Computed values

RuIrCo (P3m1) | LAK | total magnetic moment per atom: 0.77 μ_B/atom